{"compound": "baddeleyite-type hafnium oxide", "system": "Sn–Sr defect pair (Sn(Hf)–Sr(Hf)), charge -2, atom: Sn with 6 O at 1.95 to 2.15 Å, part of the defect", "method": "r2SCAN ΔSCF", "remark": "such values missed their lab check, which had only other elements", "Sn 3d core-level binding energy shift relative to substitutional Sn on the Hf site in charge state 0 [eV]": -0.53, "initial-state contribution to the Sn 3d core-level shift relative to substitutional Sn on the Hf site in charge state 0 [eV]": -0.57, "core-hole screening contribution to the Sn 3d binding-energy shift with respect to substitutional Sn_Hf with charge 0 [eV]": 0.04}